{"compound": "YPt2Zn3", "space_group": "Immm", "method": "r²SCAN", "width of the energy range where the principal components of Re ε differ in sign [eV]": 0.00, "interband ε_2 averaged over 800–2500 nm": 54}
{"compound": "CdZnGe2P4", "space_group": "I-4", "method": "r²SCAN", "elastic stiffness constant C11 [GPa]": 122, "elastic stiffness constant C12 [GPa]": 55.6, "elastic stiffness constant C13 [GPa]": 59.0, "elastic stiffness constant C33 [GPa]": 117, "elastic stiffness constant C44 [GPa]": 60.4, "elastic stiffness constant C66 [GPa]": 58.6}
{"compound": "orthorhombic Tm₂Te₃", "space_group": "Fddd, no. 70", "method": "r2SCAN+rVV10", "bulk modulus [GPa]": 38}
{"compound": "trigonal CaSrPCl", "space_group": "P3m1, no. 156", "method": "r2SCAN + spin-orbit coupling", "bandgap (r2SCAN, SOC included) [eV]": 2.26}